{"compound": "vacancy on the Ga site near the interface of Al2O3 and In0.5Ga0.5As (110)", "system": "site 1.0 Å inside In0.5Ga0.5As from interface 1, where the upper (110) face of In0.5Ga0.5As meets Al2O3, with 3 As and 1 O nearest neighbours", "method": "TASK", "remark": "one site in one model; a metastable level in HSE06; includes a wider rearrangement of the stack; the carrier is trapped on other atoms nearby; the same calculation in HSE06 missed its lab check", "defect transition level (-2/-3) above EV of In0.5Ga0.5As [eV]": 0.68}